Na2 O6 Pb1 Te1 (Pnn2, orthorhombic) by HSE06 => calculated minimum direct band gap 2.63 eV, calculated Eg (with SOC) 2.64 eV, calculated spin-orbit-corrected direct band-gap energy 2.64 eV
Cu1 La1 Ni1 Y1 (Amm2, orthorhombic) by r²SCAN => heat of formation -0.24 eV atom⁻¹